## WSi2 in I4/mmm, (103) surface, C11b structure, 16.2 Å slab, relaxed in the 1×1 cell, cut between atomic planes 2.00 Å apart, with W and Si outermost on both sides, for the W atom 2.04 Å below the outermost atom
DFT (r2SCAN) results
outward relaxation relative to the bulk-terminated position: 0.03 Å
lateral atomic relaxation from the bulk-truncated position: 0.03 Å
Bader effective charge Q: 0.13 e
minimum W-Si distance: 2.599 Å

## cubic Mo in Im-3m, no. 229, [0-11]-oriented step edge, as found on vicinal surfaces inclined toward (100), on the (211) face, 10-fold coordinated Mo atom (neighbors within 3.25 Å) on the stepped (311) surface with 7.2 Å wide terraces and unreconstructed single-layer steps
DFT (PBEsol) results
z − z<sub>bulk</sub> (z along the outward normal of the vicinal surface): -0.11 Å
average bond length change relative to bulk: -1.4 %
occupied d-band center relative to the Fermi level: -2.14 eV

## TiN in Fm-3m, (211) surface, 15.5 Å slab, relaxed in the 1×1 cell, cut between atomic planes 0.86 Å apart, with Ti and N outermost on both sides, for the Ti atom 1.44 Å below the outermost atom
DFT (r2SCAN) results
remark: r2SCAN probably overstates the clean faces' magnetism
outward relaxation relative to the bulk-terminated position: 0.11 Å
lateral atomic relaxation from the bulk-truncated position: 0.01 Å
Bader effective charge Q: 1.88 e
minimum Ti-N distance: 1.952 Å
atomic magnetic moment: 0.00 μB

## cubic Ta in Im-3m, no. 229, [001] step on the (110) surface, 11-fold coordinated Ta atom (neighbors within 3.41 Å) on the stepped (310) surface with 4.6 Å wide terraces and unreconstructed single-layer steps
DFT (PBEsol) results
z − z<sub>bulk</sub> (z along the outward normal of the vicinal surface): 0.02 Å
average bond length change relative to bulk: -0.6 %
occupied d-band center relative to the Fermi level: -1.69 eV

## Cu in Fm-3m, kink in the B step (close-packed, with a triangular microfacet) on the (111) surface, unreconstructed, from the vicinal (17 19 9) surface with kinks 11.4 Å apart and terraces 7.3 Å wide, mean over the Cu atoms with 7 neighbours within 3.03 Å
DFT (PBEsol) results
z − z<sub>bulk</sub> (z along the outward normal of the vicinal surface): -0.12 Å
average bond length change relative to bulk: -1.9 %
occupied d-band center relative to the Fermi level: -2.43 eV

## NiSi<sub>2</sub>, densely packed, square-faceted A step on the (111) facet, CaF2 structure, unreconstructed (113) vicinal slab, stoichiometric single-height steps separated by 5.5 Å terraces ending in an intact Si-Ni-Si sandwich, energetically preferred edge in PBEsol midway between the Si-rich and Ni-rich limits, most undercoordinated atom Si with 5 neighbors, for the silicon atom having 8 neighbors in a 2.80 Å radius
DFT (PBEsol) results
z − z<sub>bulk</sub> (z along the outward normal of the vicinal surface): 0.12 Å
average bond length change relative to bulk: 1.6 %

## cubic NaCl(100) surface in Fm-3m, no. 225, bulk cleaved between layers separated by 2.80 Å, 16.8 Å slab with Na and Cl in each terminating layer, 1×1 in-plane cell, outermost Cl after relaxation
DFT (r2SCAN) results
outward relaxation relative to the bulk-terminated position: 0.05 Å
lateral atomic relaxation from the bulk-truncated position: 0.00 Å
Bader effective charge Q: -0.88 e
minimum Cl-Na distance: 2.8 Å

## hexagonal Ru(11-20) surface in P6<sub>3</sub>/mmc, no. 194, surface relaxed with 1×1 periodicity, 16.2 Å slab terminated at a 1.35 Å interplanar gap, Ru lying 1.25 Å inward of the highest surface atom
DFT (r2SCAN) results
remark: r2SCAN probably overstates the clean faces' magnetism
outward relaxation relative to the bulk-terminated position: 0.00 Å
lateral atomic relaxation from the bulk-truncated position: 0.03 Å
Bader effective charge Q: -0.02 e
shortest Ru-Ru interatomic distance: 2.603 Å
atomic magnetic moment: 0.02 μB

## MoSi<sub>2</sub>, [001] step on the (110) surface, C11b structure, unreconstructed, one layer high, from the vicinal (310) surface with terraces 4.5 Å wide, for the Mo atom with 8 neighbours within 3.13 Å
DFT (PBEsol) results
z − z<sub>bulk</sub> (z along the outward normal of the vicinal surface): -0.10 Å
average bond length change relative to bulk: -1.6 %
occupied d-band center relative to the Fermi level: -2.39 eV

## cubic AlNi in Pm-3m, no. 221, [011]-oriented step edge on the aluminum-terminated (100) face, unreconstructed, one layer high, from the vicinal (3 -1 1) surface with terraces 6.1 Å wide, second lowest-energy edge termination in PBEsol at midway chemical potentials, whose least coordinated atom is Al with 6 neighbours, stoichiometric, for the Al atom with 6 neighbours within 2.98 Å
DFT (PBEsol) results
z − z<sub>bulk</sub> (z along the outward normal of the vicinal surface): -0.15 Å
average bond length change relative to bulk: -1.5 %

## cubic AlFe(100) surface in Pm-3m, no. 221, 17.0 Å slab cleaved between layers 1.42 Å apart to expose Fe and Al on opposite faces, positions optimized in the 1×1 cell, iron lying 1.21 Å below the highest atom of the aluminum face
DFT (r2SCAN) results
remark: a lower, probably false magnetic state was set aside
outward relaxation relative to the bulk-terminated position: 0.05 Å
lateral atomic relaxation from the bulk-truncated position: 0.00 Å
Bader effective charge Q: -2.50 e
minimum Fe-Al distance: 2.345 Å

## cubic NbC(211) surface in Fm-3m, no. 225, 15.6 Å slab, relaxed in the 1×1 cell, a cut that shares one atomic plane's atoms between the two sides, with C outermost on one side and Nb on the other, on the side cut with Nb outermost, for the C atom 0.61 Å below the outermost atom
DFT (r2SCAN) results
remark: may depend on the slab's thickness; r2SCAN probably overstates the clean faces' magnetism
outward relaxation relative to the bulk-terminated position: 0.11 Å
lateral atomic relaxation from the bulk-truncated position: 0.02 Å
Bader effective charge Q: -1.70 e
minimum C-Nb distance: 2.095 Å

## cubic Ir in Fm-3m, no. 225, kink on the close-packed B-type step (triangular microfacet) on the (111) surface, unreconstructed, from vicinal (13 15 7), kink spacing 9.5 Å, terrace width 7.8 Å, averaged over Ir atoms with coordination number 9 (cutoff 3.25 Å)
DFT (PBEsol) results
z − z<sub>bulk</sub> (z along the outward normal of the vicinal surface): -0.06 Å
average bond length change relative to bulk: -1.2 %
occupied d-band center relative to the Fermi level: -3.28 eV

## cubic SiC(111) surface in F-43m, no. 216, C atom 0.61 Å below the topmost atom on the Si-terminated face of a relaxed 20.1 Å thick (1×1) slab, opposite face C-terminated, cleaved between planes 1.89 Å apart
DFT (r2SCAN) results
remark: may depend on the slab's thickness
outward relaxation relative to the bulk-terminated position: 0.01 Å
lateral atomic relaxation from the bulk-truncated position: 0.00 Å
Bader effective charge Q: -2.74 e
minimum C-Si distance: 1.881 Å
atomic magnetic moment: 0.09 μB

## cubic Al in Fm-3m, no. 225, close-packed step with a triangular microfacet (type B) between (111) terraces, 11-fold coordinated Al atom (neighbors within 3.41 Å) on the stepped (221) surface with 8.2 Å wide terraces and unreconstructed single-layer steps
DFT (PBEsol) results
z − z<sub>bulk</sub> (z along the outward normal of the vicinal surface): 0.08 Å
average bond length change relative to bulk: 0.2 %

## cubic AlRu in Pm-3m, no. 221, [1-11] step on the (110) surface, 10-fold coordinated Al atom (neighbors within 3.09 Å) on the stepped (3 2 -1) surface with 6.1 Å wide terraces and unreconstructed single-layer steps
DFT (PBEsol) results
z − z<sub>bulk</sub> (z along the outward normal of the vicinal surface): -0.04 Å
average bond length change relative to bulk: -0.8 %